the gas-phase addition Nb((CH3)3CN)(N(CH3)2)3 + SiH4 → Nb((CH3)3CNH)(N(CH3)2)3(SiH3) by ωB97X-D3(BJ) -> Hirshfeld (stockholder) charge of niobium in the product 0.72 e